First-principles data

Q: What does MACE-MPA-0 (machine-learned potential) give for MoPt₂Ag (P4/mmm)?
A: The shear modulus (Hill average) is 67.85 GPa, the Young's modulus (Hill average) is 180.2 GPa, the elastic constant C11 is 308.0 GPa, the elastic constant C12 is 99.97 GPa, the elastic constant C13 is 132.7 GPa and the elastic constant C33 is 231.3 GPa.

Q: What does HSE06 hybrid DFT give for RuGe2 (C2/m) (at 20 GPa)?
A: The volume is 14 Å³ per atom.

Q: What does DFT-LDA give for RuSi (Pnma) (with the lattice vectors of PtSi)?
A: The density of states within about 0.2 eV of the Fermi level is 0.926 states/eV per atom.

Q: What does MACE-MPA-0+D3(BJ) (machine-learned potential) give for In₄TeSe₂S (Pm)?
A: The bulk modulus is 23 GPa.

Q: What does DFT-LDA give for CuSiP₂ (P4̄m2)?
A: The bulk modulus is 110 GPa.

Task: estimate the HSE06 hybrid DFT result for In₂CuGa₃O₆ (C2/m) (biaxially strained by -3% in the (001) plane).
Answer: calculated band gap 0.0 eV

Task: estimate the DFT-LDA result for CoAsS (Pmn2₁).
Answer: lowest optical phonon at the zone centre (negative if imaginary) 161.9 cm⁻¹

Task: estimate the DFT (PBEsol) result for Sc₃LuO₆ (P3m1).
Answer: formation energy -3.5 eV per atom